When ThSr2BaSe7 in Imm2, orthorhombic is calculated with r²SCAN+rVV10, the ΔE_hull is 43 meV/atom, the cohesive energy (E_coh) is 4.71 eV/atom, the density ρ is 5.53 g/cm3 and the heat of formation with spin-orbit effects included is -1.855 eV/atom.